DFT results

## AlN, B dopant on an Al site complexed with a Zr dopant on an Al site, Cs geometry, charge q = -1
HSE06 at r2SCAN's lattice results
shortest B–N bond length at the defect: 1.444 angstrom